Computed values

DFT (r2SCAN) predicts that ScInO3 (space group No. 33) has an energy of mixing from In2O3 and Sc2O3 in the Pbcn structure of 15.19 meV/atom.